First-principles data

amorphous SiO2 with 4.1 OH per nm², reaction O-H* + MoO2Cl2 → O-MoO2Cl* + HCl at a full inhibitor layer of (diethylamino)trimethylsilane (bound by SiMe3(NEt2) + H* → SiC3H9* + C4H11N; 2.8 per nm²), less one molecule per cell,, 1.45 nm² cell by r²SCAN+rVV10 (remark: one patch of a glass that a learned potential made; the slab has a lower form) => TS bond length of the reacting H–Cl pair 1.51 Å, TS bond length of the reacting Mo–O pair 2.05 Å, TS bond length of the reacting O–H pair 1.27 Å, TS bond length of the reacting Mo–Cl pair 2.78 Å